Computed values

Crystal  Space group  Method  Result
Tl2MnF6  Fm-3m  r2SCAN+U  DOS effective mass md* of the conduction band 4.3 m₀; NC (300 K) 2.2e+20 cm⁻³; splitting between the lowest CB and the next like-spin CB 0.07 eV; effective hole mass 2.0 m₀; mh* (DOS) 3.3 m₀; hole effective density of states (Nv) at 300 K 1.5e+20 cm⁻³
C26H34Cl4NOPPd  P1  r2SCAN+rVV10  DOS effective mass md* of the conduction band 13 m₀; NC (300 K) 1.2e+21 cm⁻³; energy separation between the two lowest conduction bands 0.29 eV; mh* (DOS) 14 m₀; hole effective density of states (Nv) at 300 K 1.4e+21 cm⁻³; energy spacing of the two uppermost valence bands 0.05 eV